Simulation summary

Calculations on tetragonal Lu₃Y₄Pd₄ [P4/mbm] with r2SCAN meta-GGA (remark: the magnetic order is undecided) yield a maximum on-site magnetic moment of 0.14 μB, a μ_0M_s of 0.11 T and a magnitude of the spin polarisation of the Fermi-level density of states of 18 %.
Calculations on WFePt2 [Pmmn] with r2SCAN meta-GGA yield a maximum on-site magnetic moment of 2.73 μB, a μ_0M_s of 0.42 T, a magnitude of the spin polarisation of the Fermi-level density of states of 1 % and a lowest energy among non-FM spin configurations, referenced to FM of 29 meV per magnetic atom.
With r²SCAN+rVV10, we obtain for Ni2InSi2 [I4/mmm] an atomic volume of 14.6 Å3/atom.
With r²SCAN+rVV10, we obtain for the (011) surface of orthorhombic Ba₂BiAlSeS₄ [Pnma] an ionization potential (IP) of 5.04 eV.
Calculations on orthorhombic Ru₅Al₆ [Immm] with r2SCAN meta-GGA yield an adsorption energy E_ads of F at the r2SCAN level of -1.73 eV.
Calculations on monoclinic Rb₃ScBr₆ [P2₁/c] with HSE06 hybrid DFT yield a calculated energy gap of 4.61 eV.
With r²SCAN+rVV10, we obtain for cubic Mg₄Zn₄P₁₂ON₂₄ [P4̄3m] an E_form of -0.84 eV atom⁻¹.
Calculations on pyrochlore Pb₂Ho₂O₇ with r2SCAN meta-GGA yield a shallow-donor binding energy in the hydrogenic effective-mass approximation of 12.2 meV, an effective Bohr radius of a hydrogenic donor of 28.2 Å and a static relative permittivity ε_r screening a point charge of 20.9.
With r2SCAN meta-GGA, we obtain for Mn2Co2NiRhSn2 [P-4m2] an E_form of -0.29 eV atom⁻¹.
With r2SCAN meta-GGA, we obtain for monoclinic KHf₃TaSb₂S₁₂ [P2] an atomic volume of 29.4 Å3/atom.
With r2SCAN meta-GGA, we obtain for hexagonal Hf₃N [P6₃22] a shear modulus G of 86 GPa and an E of 219 GPa.
With r²SCAN+rVV10, we obtain for the (001) surface of tetragonal Ta₃WNS [P4mm] a surface energy γ of 0.89 J/m2.
Calculations on orthorhombic ordered Mg₀.₅Zn₀.₅O [Pna2₁] with HSE06 hybrid DFT yield a net magnetization of 0.00 μ_B/atom.
Calculations on α-manganese sulphate with r²SCAN+U yield a net magnetization of 0.00 μ_B/atom.
Calculations on tetragonal CoNiPt₂ [I4/mmm] with r2SCAN meta-GGA yield a maximum on-site magnetic moment of 2.20 μB, a μ_0M_s of 0.83 T, a magnitude of the spin polarisation of the Fermi-level density of states of 65 % and a lowest energy among non-FM spin configurations, referenced to FM of 46 meV per magnetic atom.
With PET-MAD, we obtain for the (001) surface of monoclinic Ru₃Rh [C2/m] a machine learning force field (MLFF) energy of nondissociative H₂O adsorption at MLFF-relaxed geometries of -0.49 eV.
Calculations on MgMoB4 [Immm] with r2SCAN meta-GGA yield an E_form of -0.35 eV atom⁻¹.
With r²SCAN+U, we obtain for trigonal AlVO₄ (aluminum orthovanadate) [P3₁21] a density ρ of 2.54 g/cm3 and an E_hull (compound itself excluded from the hull) of 32 meV/atom.
With r2SCAN meta-GGA, we obtain for LuV31C31H [Cm] a shear modulus G of 204 GPa and an E of 498 GPa.
With r2SCAN meta-GGA, we obtain for triclinic Ca₁₂Hf₅GeO₂₄ [P1̄] an atomic volume of 12.9 Å3/atom.
With r²SCAN+rVV10, we obtain for orthorhombic MgAl₄As₄Te [Cmc2₁] an atomic volume of 24.4 Å3/atom.
With r2SCAN meta-GGA, we obtain for W2ReC3 [P-62m] a bulk modulus B_0 of 416 GPa.
With HSE06 hybrid DFT, we obtain for Ba3AlAs3 [Cmce] a calculated min. direct gap of 1.30 eV and a calculated energy gap including spin-orbit interaction of 1.21 eV.
With r²SCAN+rVV10, we obtain for the (100) surface of InGaTe2 [C2/c] a semilocal ionization energy of 4.69 eV and an EA (semi-local DFT) of 4.05 eV.